Calculated properties

r2SCAN+rVV10 predicts that Bi2 Cu1 Sr1 [P4/nmm] has a formation energy of -0.46 eV/atom.
r2SCAN gives Cr1 Fe1 Ti1 [Amm2] an atomic volume of 13.1 Å^3/atom.
r2SCAN gives Cu4 Si2 Y3 [P$\bar{6}$2m] an unscreened Drude plasma frequency ħω_p of 3.77 eV, a lowest principal unscreened plasma frequency of 3.37 eV, a lowest volume plasmon energy E$_p$ of 14.41 eV, a solar absorptance at zero transmittance of 49 %, a luminous transmittance of a 10 nm thick film of 27 % and a width of the hyperbolic frequency range of 0.00 eV.
r2SCAN predicts that Sc5Bi [Cmmm] has a mean Bader atomic volume of scandium of 19.8 Å3 and a mean Bader atomic volume of bismuth of 41.9 Å3.
r2SCAN gives N1 Zn1 Zr6 [P$\bar{1}$] an intraband plasma frequency of 2.55 eV, a v$_F$,rms of 2.49 ×10⁵ m/s, a ρ$_{0λ}$ product of 20.5 ×10⁻¹⁶ Ω m², a min. plasma freq. of 2.09 eV, a largest principal value of ω$_p$ of 2.82 eV and a best-axis ρλ of 17.5 ×10⁻¹⁶ Ω m².
r2SCAN shifted to the HSE06 gap predicts that Ca2PbCuF8 [P-1] has a principal refractive index at 589 nm (41° from b) of 1.56, a principal index of refraction at λ = 589 nm with vibration direction 39° from c of 1.59 and a principal refractive index at 589 nm (49° from b) of 1.60.
r2SCAN gives Ag2 Ba3 Zn9 [Immm] a Fermi-level density of states of 0.57 per eV per atom.
r2SCAN+rVV10 predicts that RbKBeI4 [P21/m] has a modulus of the potassium nuclear quadrupole coupling e²Qq/h of 1.33 MHz, a highest zero-field quadrupole resonance frequency of the K nuclei of 0.718 MHz, a V$_{zz}$ at the Be nucleus of 0.044 ×10²¹ V/m², a beryllium electric field gradient (EFG) asymmetry parameter of 0.64, a modulus of the beryllium nuclear quadrupole coupling e²Qq/h of 0.056 MHz and a highest zero-field quadrupole resonance frequency of the Be nuclei of 0.030 MHz.
r2SCAN gives H3 Li1 O5 S1 [Pna2$_1$] an elastic modulus c$_{11}$ of 60.8 GPa, an elastic modulus c$_{12}$ of 35.5 GPa, an elastic modulus c$_{13}$ of 19.2 GPa, an elastic modulus c$_{22}$ of 62.3 GPa, an elastic modulus c$_{23}$ of 25.1 GPa and an elastic modulus c$_{33}$ of 43.1 GPa.
r2SCAN gives Ga1 Mn1 Pt6 [P4/mmm] a worst-axis ρ$_{0λ}$ of 8.55 ×10⁻¹⁶ Ω m² and a transport spin polarization of 11 %.
r2SCAN predicts that calcium metaplumbate [Pnma] has a band-gap shift per unit pressure of 27.1 meV/GPa, a calculated dE_g/d ln V of -3.49 eV, a calculated slope of the minimum direct gap vs. ln(V/V$_0$) of -3.49 eV and a hydrostatic bulk modulus of 129 GPa.
r2SCAN+rVV10 predicts that C16H24AgKN4O12 [I4/m] has a distance to the convex hull of 162 meV atom⁻¹, an atomization energy per atom of 4.66 eV/atom and a crystal density of 1.93 g/cm³.
r2SCAN gives Mo1 Ta1 V1 W1 [F$\bar{4}$3m] a calculated band-gap energy (incl. SOC) of 0.00 eV.
r2SCAN predicts that Ag2 Ga2 Sc1 [R$\bar{3}$m] has a mean Bader atomic volume of scandium of 12.0 Å3, a mean Bader atomic volume of silver of 19.8 Å3 and a mean Bader atomic volume of gallium of 18.6 Å3.
r2SCAN gives Co1 Pt4 V5 [P4/mmm] an elastic modulus c$_{11}$ of 426 GPa, an elastic modulus c$_{12}$ of 32.9 GPa, an elastic modulus c$_{13}$ of 151 GPa, an elastic modulus c$_{33}$ of 379 GPa, an elastic modulus c$_{44}$ of 148 GPa and an elastic modulus c$_{66}$ of 61.5 GPa.
r2SCAN gives Ca1 Ni1 S3 Y1 [Cmcm] a V$_{zz}$ at the Ca nucleus of -1.79 ×10²¹ V/m², a calcium electric field gradient (EFG) asymmetry parameter of 0.87, a modulus of the calcium nuclear quadrupole coupling e²Qq/h of 1.77 MHz, a highest zero-field quadrupole resonance frequency of the Ca nuclei of 0.348 MHz, a V$_{zz}$ at the Y nucleus of 2.48 ×10²¹ V/m² and an yttrium electric field gradient (EFG) asymmetry parameter of 0.31.